crystal & symmetry & system & functional & remark & result \\
\hline
CaZrN2 & #129 & - & HSE06 & - & theoretical band gap 2.59 eV \\
Ti4Ru3 & R-3 & on the lattice of Ti4Co3 & r2SCAN & - & density of states within about 0.4 eV of the Fermi level 0.639 states/eV per atom \\
Zr4Cu4Si3Ge & Pm & on the lattice of Zr4Ir4Si3Ge & r2SCAN+rVV10 & - & density of states within about 0.4 eV of the Fermi level 0.427 states/eV per atom \\
Mg2Mn2S3Te & Cm & spins up-up-down & HSE06 & - & largest spin moment on one atom 4.471 μB; energy relative to the parallel start -79.22 meV per Mn atom \\
Pt8CuAg & #83 & - & HSE06 & doubtful: it includes the strain energy of another functional's geometry & formation energy -0.05 eV per atom \\
Rb2TiBrCl5 & #107 & - & PET-OMat-S (machine-learned potential) & - & volume 30.9 Å³ per atom \\
Ag2BiSbS2Cl4 & #38 & - & r2SCAN+D3(BJ) & - & density 5.325 g/cm³; mean distance to the nearest neighbour 2.608 Å; lattice constant a 8.663 Å; lattice constant b 3.940 Å; lattice constant c 13.75 Å; mean distance from the Ag site to its 4 nearest neighbours 2.667 Å \\
Cs2Ca2H2Cl3F & C2/m & - & HSE06 & - & energy relative to the Fmmm order -2.448 meV/atom \\